{"compound": "Ga6N2P3As", "space_group": "P3m1", "method": "HISS", "atomic volume [Å³ per atom]": 17.2}
{"compound": "NbMoVCrC2", "space_group": "P4mm", "method": "r2SCAN meta-GGA", "remark": "without LO-TO splitting", "top zone-centre optical mode [cm-1]": 696}